Simulation summary

amorphous InGaZnO4 (cooled at 270 K/ps), O atom (bonded to 2 In and 1 Zn; 2.99 Å from the defect) at an O vacancy holding one H (charge -1; as H on metal; the missing O was bonded to 1 In, 1 Ga and 2 Zn; nearest metals Ga at 1.9 Å, In at 2.2 Å, Zn at 2.2 Å, Zn at 2.7 Å and Zn at 3.6 Å) by HSE06 on r2SCAN geometries (remark: such values missed their lab check; a learned potential made the glass; it may ionize in a larger cell; metals trap two of the electrons, and in HSE06 such forms are almost never as stable as charge +1) → ¹⁷O quadrupolar coupling constant C_Q 5.93 MHz